Crystal, System, Theory, Remark, Result
a Ga vacancy near the interface of SiO2 on GaN(1-100), "6.3 Å into the GaN from interface 1, at a site bonded to 4 N", DFT-HSE06, one site in one model; this method missed its lab check, vertical charge transition level above the GaN VBM (charge 0 → -1) 1.99 eV; relaxation energy after the vertical transition from charge 0 to -1 0.54 eV; vertical charge transition level above the GaN VBM (charge -1 → 0) 0.95 eV; relaxation energy after the vertical transition from charge -1 to 0 0.49 eV; configuration-coordinate difference ΔQ between the 0 and -1 charge states 2.0 amu^½ Å
single aluminum vacancy near the interface of fully strained Al0.5Ga0.5N on (0001)-oriented GaN, "d = 1.0 Å into Al0.5Ga0.5N from interface 2, (000-1) N-face of GaN abutting Al0.5Ga0.5N, NN: 4 N", DFT-HSE06, one site in one model; this method missed its lab check, vertical charge transition level above the GaN VBM (charge 0 → -1) 1.94 eV; relaxation energy after the vertical transition from charge 0 to -1 0.65 eV; vertical charge transition level above the GaN VBM (charge -1 → 0) 0.75 eV; relaxation energy after the vertical transition from charge -1 to 0 0.55 eV; configuration-coordinate difference ΔQ between the 0 and -1 charge states 1.9 amu^½ Å
Ga vacancy near the GaN(0001)/Al2SiO5 interface, "6.1 Å inside GaN from its Ga-polar (0001) interface with Al2SiO5 (interface 1), bonded to 4 N", DFT-HSE06, one site in one model; the defect moves or rebonds away from this site; not converged with the cell's size; this method missed its lab check; includes rebonding, vertical charge transition level above the GaN VBM (charge +3 → +2) 2.13 eV; relaxation energy after the vertical transition from charge +3 to +2 1.15 eV; vertical charge transition level above the GaN VBM (charge +2 → +3) 0.04 eV; relaxation energy after the vertical transition from charge +2 to +3 0.94 eV; configuration-coordinate difference ΔQ between the +3 and +2 charge states 5.3 amu^½ Å